Calculated properties

Within r2SCAN+rVV10, a wurtzite-structured Ga0.67Sc0.33N(0001) thin film with titanium-terminated TiB2(0001) top and bottom electrodes shorted together (8 cation planes thick, ordered alloy with zigzag chains of the rarer cation, AlB2-type TiB2 strained to fit the film, single domain, planes counted from the interface that the polarization points away from) (remark: not checked against measurements; the electrode is strained by up to 5.3%; an interface reacted) is found to have a mean cation Bader charge in cation plane 7 of 1.25 e and a mean cation Bader charge in cation plane 8 of 0.67 e.
a shorted capacitor of polar (Pca21) Hf0.5Zr0.5O2 (001) between W(110) electrodes (8 cation planes thick, ordered alloy, bcc W strained to fit the film, abrupt single-domain model, polarization counted from cubic fluorite, with Zr in place of all the outermost cations at its top interface, polarized away from the top interface, planes counted from the interface that the polarization points away from) was studied in r2SCAN+rVV10 (remark: not checked against measurements), where its mean cation Bader charge in cation plane 7 equals 2.66 e and its mean cation Bader charge in cation plane 8 equals 2.29 e.
(001)-oriented polar orthorhombic Hf0.5Zr0.5O2 (space group Pca2_1) between short-circuited tantalum-terminated TaC(111) electrodes (8 cation planes thick, ordered alloy, rock-salt TaC strained to fit the film, abrupt single-domain model, polarization counted from cubic fluorite, polarized from bottom to top, with one O moved from the film's outermost layer into the electrode at the bottom interface, one per 79 Å², neutral cell, planes counted from the interface that the polarization points away from) was studied in r2SCAN+rVV10 (remark: not checked against measurements), where its mean cation Bader charge in cation plane 7 equals 2.66 e and its mean cation Bader charge in cation plane 8 equals 2.19 e.
a shorted capacitor of polar (Pca21) Hf0.5Zr0.5O2 (001) between Mo(110) electrodes (8 cation planes thick, ordered alloy, bcc Mo strained to fit the film, abrupt single-domain model, polarization counted from cubic fluorite, polarized from bottom to top, with one added O atom between cation planes 7 and 8 from the bottom, one per 79 Å², neutral cell, planes counted from the interface that the polarization points away from) was studied in r2SCAN+rVV10 (remark: not checked against measurements; the defect may be spread over several sites), where its mean cation Bader charge in cation plane 7 equals 2.65 e and its mean cation Bader charge in cation plane 8 equals 2.35 e.
a wurtzite-phase Ga0.67Sc0.33N (0001) layer between two grounded Ru-terminated RuAl (001) contacts (8 cation planes thick, ordered alloy with zigzag chains of the rarer cation, CsCl-type RuAl strained to fit the film, single domain, planes counted from the interface that the polarization points away from) was studied in r2SCAN+rVV10 (remark: not checked against measurements; an interface reacted), where its mean cation Bader charge in cation plane 7 equals 1.63 e and its mean cation Bader charge in cation plane 8 equals 1.33 e.
a wurtzite Al0.67Sc0.33N(0001) capacitor with short-circuited Mo(110) electrodes (8 cation planes thick, ordered alloy with zigzag chains of the rarer cation, bcc Mo strained to fit the film, single domain, with In in place of all the outermost cations at its top interface, polarized toward the top interface, planes counted from the interface that the polarization points away from) was studied in r2SCAN+rVV10 (remark: not checked against measurements; an interface reacted), where its mean cation Bader charge in cation plane 7 equals 2.21 e and its mean cation Bader charge in cation plane 8 equals 0.82 e.